First-principles data

With DFT (PBEsol), we obtain for pyroxene CaZnGe2O6(001) surface (5.2 Å thick film) (remark: doubtful: this method may have relaxed the cell to another structure than the given one) an E_vac − E_CBM of 4.2 eV. Calculations on Sc4ZnC2Bi (P-6m2) with MACE-MPA-0 (machine-learned potential) yield a K0 of 74 GPa.